Simulation summary

orthorhombic MgGa2TiO6 (Imma) by r2SCAN meta-GGA => mass per unit volume 4.82 g/cc, formation energy with respect to competing phases 62 meV per atom, cohesive energy (E_coh) 5.52 eV atom⁻¹
MnAu2Sn3 (P63/mmc) by r2SCAN meta-GGA => mass per unit volume 10.03 g/cc, formation energy with respect to competing phases 52 meV per atom, cohesive energy (E_coh) 3.43 eV atom⁻¹, DOS at the Fermi level 0.37 per eV per atom
orthorhombic Ag3RhHfO5 (Cmcm) by r2SCAN meta-GGA => mass per unit volume 8.71 g/cc, formation energy with respect to competing phases 167 meV per atom, cohesive energy (E_coh) 4.77 eV atom⁻¹, DOS at the Fermi level 0.24 per eV per atom
ZrO2 (C2/m) by r2SCAN meta-GGA => mass per unit volume 4.37 g/cc, formation energy with respect to competing phases 140 meV per atom, cohesive energy (E_coh) 7.39 eV atom⁻¹; vs experiment: ZrO2 (monoclinic, P21/c): cohesive energy 7.63 eV per atom (atomization enthalpy at 298 K, thermochemical cycle); ZrO2 (phase not stated): density 6.1 g/cm³ (ceramic, approximate value)
tetragonal Cr4TcMn5H10 (P4/m) by r2SCAN meta-GGA => mass per unit volume 6.29 g/cc, formation energy with respect to competing phases 28 meV per atom, cohesive energy (E_coh) 3.00 eV atom⁻¹, DOS at the Fermi level 0.27 per eV per atom
alpha-NbO2 (I4_1/a), without spin polarization by r2SCAN meta-GGA => mass per unit volume 5.88 g/cc, cohesive energy (E_coh) 6.83 eV atom⁻¹; vs experiment: NbO2 (tetragonal, I41/a): density 5.9 g/cm³ (theoretical density), cohesive energy 6.9272 eV per atom (0 K)
orthorhombic SrAg3GaSe4 (I222) by r2SCAN meta-GGA => mass per unit volume 6.24 g/cc, formation energy with respect to competing phases 38 meV per atom, cohesive energy (E_coh) 3.37 eV atom⁻¹, DOS at the Fermi level 0.01 per eV per atom
orthorhombic In2AlN2 (Cmc2_1) by r2SCAN meta-GGA => mass per unit volume 6.11 g/cc, formation energy with respect to competing phases 47 meV per atom, cohesive energy (E_coh) 4.24 eV atom⁻¹, DOS at the Fermi level 0.08 per eV per atom
monoclinic YAl3S6 (C2/c) by r²SCAN+rVV10 => mass per unit volume 2.98 g/cc, formation energy with respect to competing phases 27 meV per atom, cohesive energy (E_coh) 4.94 eV atom⁻¹
monoclinic Rb2CuVO4 (P2_1/m) by r2SCAN meta-GGA => mass per unit volume 3.90 g/cc, formation energy with respect to competing phases 19 meV per atom, cohesive energy (E_coh) 4.75 eV atom⁻¹
triclinic CaLa3Mn2TiNbO12 (P1) by r²SCAN+U => mass per unit volume 5.82 g/cc, formation energy with respect to competing phases 7 meV per atom
triclinic NbFe2C2 (P-1) by r²SCAN+rVV10 => mass per unit volume 7.20 g/cc, formation energy with respect to competing phases 416 meV per atom, cohesive energy (E_coh) 6.26 eV atom⁻¹, DOS at the Fermi level 0.55 per eV per atom
tetragonal NiAs2O4 (P4_2/mbc) by r²SCAN+U => mass per unit volume 4.70 g/cc, formation energy with respect to competing phases -39 meV per atom
Co3TeO5 (P3121) by r²SCAN+U+rVV10 => mass per unit volume 6.12 g/cc, formation energy with respect to competing phases 35 meV per atom
triclinic CoPd7S2 (P1) by r2SCAN meta-GGA => mass per unit volume 9.84 g/cc, formation energy with respect to competing phases 50 meV per atom, cohesive energy (E_coh) 4.10 eV atom⁻¹, DOS at the Fermi level 0.40 per eV per atom
orthorhombic Co2Ni2PdAs (Cmcm) by r2SCAN meta-GGA => mass per unit volume 9.38 g/cc, formation energy with respect to competing phases 48 meV per atom, cohesive energy (E_coh) 4.42 eV atom⁻¹, DOS at the Fermi level 0.68 per eV per atom
monoclinic Sc4CS4 (C2/m) by r2SCAN meta-GGA => mass per unit volume 3.22 g/cc, formation energy with respect to competing phases 56 meV per atom, cohesive energy (E_coh) 5.82 eV atom⁻¹
orthorhombic TaCo2As3 (Pnma) by r²SCAN+rVV10 => mass per unit volume 9.91 g/cc, formation energy with respect to competing phases 189 meV per atom, cohesive energy (E_coh) 4.79 eV atom⁻¹, DOS at the Fermi level 0.50 per eV per atom
tetragonal ordered InAs0.2P0.8 (P4/mmm) by r²SCAN+rVV10 => mass per unit volume 5.76 g/cc, formation energy with respect to competing phases 265 meV per atom, cohesive energy (E_coh) 3.14 eV atom⁻¹, DOS at the Fermi level 0.26 per eV per atom
trigonal Bi4Te5 (P-3m1) by r²SCAN+rVV10 => mass per unit volume 7.97 g/cc, formation energy with respect to competing phases 97 meV per atom, cohesive energy (E_coh) 2.68 eV atom⁻¹, DOS at the Fermi level 0.54 per eV per atom
tetragonal Sr2CuSbO6 (I4/m) by r²SCAN+U => mass per unit volume 6.20 g/cc, formation energy with respect to competing phases 56 meV per atom
orthorhombic Mn2PtAl (Pnma) by r2SCAN meta-GGA => mass per unit volume 9.61 g/cc, formation energy with respect to competing phases 2 meV per atom, cohesive energy (E_coh) 4.56 eV atom⁻¹, DOS at the Fermi level 0.42 per eV per atom
cubic PaFe2Al (Fm-3m) by r2SCAN meta-GGA => mass per unit volume 9.50 g/cc, formation energy with respect to competing phases 219 meV per atom, cohesive energy (E_coh) 4.86 eV atom⁻¹, DOS at the Fermi level 0.78 per eV per atom
orthorhombic Li3Mg2Ni2RuO8 (Cmm2) by r²SCANh => mass per unit volume 4.84 g/cc, formation energy with respect to competing phases 32 meV per atom